Simulation summary

## 4H-SiC in P63mc, As on C's site, 4H polytype, hexagonal (h) C site, charge +1, no free-carrier scattering, 1e20 defects/cm³, averaged over directions
r2SCAN + T-matrix and Boltzmann transport results
remark: this method missed its lab check on dopants that give free carriers; the defect's scattering is probably a little low
300 K lattice thermal conductivity with phonon MFPs boundary-limited to 20 nm: 24.7 W/mK
300 K lattice thermal conductivity with phonon MFPs boundary-limited to 100 nm: 51.7 W/mK
300 K lattice thermal conductivity with phonon MFPs boundary-limited to 1000 nm: 90.1 W/mK

## wurtzite AlN in P63mc, Mo on Al's site, charge +3, no free-carrier scattering, 1e20 defects/cm³
HSE06 (partly with r2SCAN force constants) + T-matrix and Boltzmann transport results
remark: the same calculation in r2SCAN missed its lab check on dopants that give free carriers; the defect's scattering is probably a little low; from a small supercell, whose images affect the defect strongly
in-plane (⊥ c) lattice thermal conductivity at 300 K: 122 W/mK
c-axis lattice thermal conductivity κL at 300 K: 115 W/mK

## GaInZnO4 in R3m, #160, gold substituting for zinc, orientationally averaged, ordered configuration, +1 charge state, without scattering by free carriers
HSE06 (partly with r2SCAN force constants) + T-matrix and Boltzmann transport results
remark: the same calculation in r2SCAN missed its lab check on dopants that give free carriers; the defect's scattering is probably a little low; the real, disordered material conducts heat much less well
lattice thermal conductivity (LTC) with 1 × 10^17 defects/cm^3 at T = 300 K: 25.4 W/mK
phononic thermal conductivity at 300 K with 1 × 10¹⁸ defects per cubic centimeter: 25.1 W/mK
lattice thermal conductivity at 300 K for a defect concentration of 1 × 10¹⁹ cm⁻³: 23.3 W/mK
phonon thermal conductivity at 300 K and a defect density of 1 × 10²⁰ cm⁻³: 17.0 W/mK
300 K lattice thermal conductivity at a defect density of 1E21 cm-3: 8.55 W/mK

## MgO in Fm-3m, Cd on Mg's site, neutral, 1e20 defects/cm³
HSE06 (partly with r2SCAN force constants) + T-matrix and Boltzmann transport results
remark: the same calculation in r2SCAN missed its lab check
300 K lattice thermal conductivity with phonon MFPs boundary-limited to 20 nm: 17.1 W/mK
300 K lattice thermal conductivity with phonon MFPs boundary-limited to 100 nm: 26.1 W/mK
300 K lattice thermal conductivity with phonon MFPs boundary-limited to 1000 nm: 33.9 W/mK